Computed values

| crystal | space group | case | functional | remark | result |
|---|---|---|---|---|---|
| fully oxygen-covered TiN(111), with the O adatoms extending the N sublattice and a third of them carrying H | - | C atom (in C6H20N3Sn, which has no bond to the surface; bonded to 3 H and N; one of 6 alike) of reacted Sn(NMe2)4 (split into C6H20N3Sn (with H2 from the slab, with no bond to the surface) and C2H7N (with H from the slab, with no bond to the surface)), at a coverage of 1.08/nm² | r2SCAN on r2SCAN+rVV10 geometries | an idealized termination; other products may be lower | Q$_{Bader}$ of C (ground state) 0.32 e; spread of initial-state C 1s binding-energy shifts over like sites (maximum minus minimum) 0.76 eV |
| α-quartz SiO$_{2}$ | - | defect pair of C substituting for Si and a Si vacancy, charge -3, spin 1/2, about C1 symmetry, nucleus: Si with 4 O at 1.60 to 1.64 Å, 1.6 Å from the atom with the most spin | PBEsol on HSE06 geometries | HSE06, which gave the structure, may spread the hole too far; the isotropic part lacks core polarization | ²⁹Si isotropic hyperfine coupling constant 27.6 MHz; b(²⁹Si) (A∥ = a + 2b) -2.40 MHz |
| o-HfO$_{2}$ | No. 29 | defect pair of H at an interstitial site and an O self-interstitial, charge 0, spin 1/2, about C1 symmetry, nucleus: H with 1 O at 0.99 Å and 1 Hf at 2.26 Å, part of the defect, 3.2 Å from the atom with the most spin | hybrid DFT (HSE06) | this charge is never the stable one; the electron may be partly the host's own | ¹H A-tensor principal component of least magnitude 1.16 MHz; ¹H principal hyperfine coupling constant (intermediate in magnitude) 2.44 MHz; largest-magnitude eigenvalue of A(¹H) 8.48 MHz |
| InGaZnO$_{4}$ quenched into the amorphous state at 3 K ps⁻¹ | - | In atom (bonded to 6 O; 3.36 Å from the defect) at interstitial H (charge -1; as H on metal; nearest metals Zn at 1.6 Å, In at 1.8 Å, In at 3.4 Å, In at 3.4 Å and Zn at 3.4 Å) | DFT (r2SCAN) | such values missed their lab check, which had only other elements; a learned potential made the glass; usually not the lowest form at this charge; includes a lasting rearrangement of the glass; the sign means little, as η is near 1 | quadrupole coupling constant C_Q of ¹¹⁵In -209 MHz; EFG asymmetry parameter η 0.92 |
| gaseous RuS3⁻ | - | doublet, anion of: ruthenium trisulfide | ωB97X-D3(BJ) | - | shortest center-to-ligand Ru-S distance 2.057 angstrom; longest Ru–S distance from the central atom to a ligand 2.079 angstrom; smallest ∠(S–Ru–S) 116 °; ∠(S–Ru–S)_max 122 ° |
| the reactant complex of the gas-phase protolysis Cu(acac)2 + N2H4 → Cu(NH2NH)(acac) + Hacac | - | doublet; Hacac: acetylacetone (enol), acac: acetylacetonate | r2SCAN-D4//ωB97X-D3(BJ) | not checked against measurements | enthalpy relative to the separated reactants at 298 K -43.6 kJ mol⁻¹ |
| perovskite modification of SrHfO$_{3}$ | - | Pnma phase, (001) film biaxially strained by 0%, pseudocubic setting with a ≤ b | PBEsol on r2SCAN+rVV10 geometries | not checked against measurements | site-averaged aa component of the Sr Born effective charge tensor 2.53 e; average Born effective charge of Sr along the b axis 2.48 e; mean Z*$_{cc}$(Sr) 2.53 e; site-averaged aa component of the Hf Born effective charge tensor 5.72 e; average Born effective charge of Hf along the b axis 5.72 e; mean Z*$_{cc}$(Hf) 5.71 e |
| the gas-phase dissociation CClBr⁺ → CBr⁺ + Cl | - | - | ωB97M-V//ωB97X-D3(BJ) | not checked against measurements | E$_{diss}$ at 0 K 3.14 eV |